Computed values

| crystal | space group | case | method | remark | substitutional energy [eV] |
|---|---|---|---|---|---|
| zinc aluminate spinel | - | substitutional P on the O site (PO), 1 in every 16 substituted | GGA-PBEsol | - | 8.27 |
| Ba2Ag4InSn3 | C222 | Ge substituting for Sn (5-fold site), 1 in 9 | HSE06 hybrid DFT | - | 0.28 |
| Nb2 S5 Te3 W2 | Pm | substitutional Ta on the Nb site (TaNb) (4-fold site), 1 in every 4 substituted | HSE06+D3(BJ) | doubtful: it includes the strain energy of another functional's geometry | -0.01 |
| zinc metagermanate ilmenite | - | substitutional Cu on the Ge site (CuGe), 1 in every 8 substituted | HSE06 hybrid DFT | doubtful: it includes the strain energy of another functional's geometry | 6.32 |
| Ag2 Cs1 Hf1 Rb1 Se4 | P2 | substitutional Ta on the Hf site (TaHf), 1 in every 4 substituted | r2SCAN meta-GGA | - | 2.75 |
| Ga1 Pd2 Si1 Sr1 | P4/nmm | substitutional In on the Si site (InSi), 1 in every 8 substituted | r2SCAN meta-GGA | - | 0.05 |
| Fe2PtNiN | P4/mmm | Co substituting for Fe, 1 in 12 | PET-OMat-S (machine-learned potential) | - | 0.31 |
| wurtzite indium arsenide | P63mc | substitutional Cr on the In site (CrIn), 1 in every 18 substituted | r²SCAN+rVV10 | - | 1.27 |
| Cd2 Se1 Te1 | Cm | substitutional In on the Cd site (InCd) (site 3 of 4), 1 in every 16 substituted | DFT-LDA | doubtful: it includes the strain energy of another functional's geometry | 0.71 |
| C5 Hf2 Ta4 | C2/m | substitutional Si on the C site (SiC) (next to 6 Hf), 1 in every 15 substituted | rev-vdW-DF2 | doubtful: it includes the strain energy of another functional's geometry | 1.59 |
| wolframite-type InVO4 | P2/c | Mn substituting for In, 1 in 4 | HSE06 hybrid DFT | doubtful: two programs disagree under PBEsol | -0.11 |
| Sc4InBiO | P21/m | Ta substituting for Sc (site 1 of 3), 1 in 16 | HSE06 hybrid DFT | doubtful: it includes the strain energy of another functional's geometry | 2.81 |
| Co2 Sc7 Se2 | Imm2 | substitutional vanadium on the Sc site (next to 3 Se), 1 in every 21 substituted | r2SCAN meta-GGA | - | 1.35 |
| Ge1 I2 Sr4 Te1 | P2/m | substitutional As on the Ge site (AsGe), 1 in every 4 substituted | r²SCAN+rVV10 | - | -1.67 |
| Ga1 Mg5 Sn1 | P4/mmm | substitutional Al on the Ga site (AlGa), 1 in every 8 substituted | vdW-DF2 | doubtful: it includes the strain energy of another functional's geometry | 0.23 |
| D019 WIr3 | P63/mmc | substitutional In on the W site (InW), 1 in every 6 substituted | HSE06 hybrid DFT | - | 0.68 |
| Cd2 Hg1 Mg1 Te4 | Pm | substitutional S on the Te site (STe) (next to 1 Cd, 2 Hg and 1 Mg), 1 in every 16 substituted | GGA-PBEsol | - | -0.32 |
| Sr3Cu2O7 | I4/mmm | Ca substituting for Sr (9-fold site), 1 in 12 | PET-OMAD-S (machine-learned potential) | - | 0.00 |
| Sn2Ge9Si | Cm | Sb substituting for Sn (next to 4 Ge), 1 in 4 | r²SCAN+rVV10 | - | 0.65 |
| Bi1 F6 Tl1 | R-3 | substitutional Pb on the Bi site (PbBi), 1 in every 4 substituted | DFT-LDA | doubtful: it includes the strain energy of another functional's geometry | 1.67 |
| Ag1 Cd2 In1 S4 | I-42m | substitutional Al on the In site (AlIn), 1 in every 5 substituted | r2SCAN meta-GGA | - | -1.32 |
| thortveitite-type scandium pyrogermanate | C2/m | substitutional P on the Ge site (PGe), 1 in every 6 substituted | r²SCAN+D3(BJ) | - | 0.21 |
| Al4 In3 Mg1 Sr2 | P-4m2 | substitutional Ga on the Al site (GaAl) (site 1 of 3), 1 in every 16 substituted | r2SCAN meta-GGA | - | -0.15 |
| Mo1 O7 Se1 Zn2 | P21 | substitutional As on the O site (AsO) (site 6 of 7), 1 in every 28 substituted | DFT-LDA | doubtful: it includes the strain energy of another functional's geometry | 6.40 |
| cadmium stannate | Pbam | substitutional Si on the Cd site (SiCd), 1 in every 8 substituted | SevenNet-l3i5+D3(BJ) (machine-learned potential) | - | -0.38 |
| Mn2 S4 Sn1 | Cmmm | substitutional N on the S site (NS) (5-fold site), 1 in every 16 substituted | r²SCAN+rVV10 | doubtful: it includes the strain energy of another functional's geometry | 2.75 |
| thortveitite (scandium disilicate) | C2/m | substitutional Pb on the Si site (PbSi), 1 in every 6 substituted | PET-OMAD-S (machine-learned potential) | - | 7.41 |
| Li5AuO4 | C2/m | P substituting for O, 1 in 16 | GGA-PBEsol | - | 5.22 |
| ZrSn3S5Te3 | P3m1 | I substituting for S (site 1 of 5), 1 in 15 | DFT-LDA | doubtful: it includes the strain energy of another functional's geometry | -0.04 |
| Ni2 Si3 Zr2 | P21/m | substitutional Ti on the Zr site (TiZr) (9-fold site), 1 in every 8 substituted | PET-OMat-S (machine-learned potential) | - | 0.95 |
| purple plague (AuAl2) | Fm-3m | substitutional Ni on the Al site (NiAl), 1 in every 16 substituted | GGA-PBEsol | - | 1.29 |
| Mo3 Nb1 Se6 Te2 | P1 | substitutional P on the Se site (PSe) (site 1 of 6), 1 in every 12 substituted | r²SCAN+D3(BJ)-ATM | doubtful: it includes the strain energy of another functional's geometry | 1.18 |